Calculated properties

AgOY (P4/nmm, tetragonal) was studied in DFT-r2SCAN, where its average net Bader charge per Ag atom equals -0.63 e, its average net Bader charge per Y atom equals 2.07 e and its average net Bader charge per O atom equals -1.44 e. CaCrLaO6Ti (Pc, monoclinic) was studied in r²SCAN+U, where its average net Bader charge per Ca atom equals 1.61 e, its average net Bader charge per La atom equals 2.15 e, its average net Bader charge per Cr atom equals 1.88 e, its average net Bader charge per Ti atom equals 2.36 e and its average net Bader charge per O atom equals -1.33 e. YMg3Ni (P21/m) was studied in DFT-r2SCAN, where its average net Bader charge per Y atom equals 1.38 e, its average net Bader charge per Mg atom equals 0.72 e and its average net Bader charge per Ni atom equals -3.55 e. O11P3RuSi (R-3c, rhombohedral) was studied in DFT-r2SCAN, where its average net Bader charge per Ru atom equals 1.76 e, its average net Bader charge per Si atom equals 3.37 e, its average net Bader charge per P atom equals 3.88 e and its average net Bader charge per O atom equals -1.53 e.